Computed values

- W2Cr3B4 in P21/c: r²SCAN magnetic moment per atom 0.00 μB/atom